Computed values

We ran LAK on r²SCAN geometries on a Ga atom (bonded to 5 O; 3.34 Å from the defect) at an O vacancy holding one H (charge +1; as H on metal; the missing O was bonded to 3 Ga; nearest metals Ga at 1.9 Å, Ga at 2.1 Å, Ga at 2.4 Å, Ga at 3.4 Å and Ga at 3.6 Å) in amorphous indium gallium oxide with an atomic In:Ga ratio of 1:5 (remark: such values missed their lab check; a learned potential made the glass; includes a lasting rearrangement of the glass) and found that its quadrupole coupling C_Q of ⁷¹Ga is 3.5 MHz.